DFT results

Formula; Symmetry; Method; N(E) within ~0.2 eV of EF [states/eV per atom]
tetragonal CuGeOS; P4/nmm, tetragonal; vdW-DF3-opt2; 0.351
orthorhombic WNiAl; Cmmm, orthorhombic; rSCAN; 0.592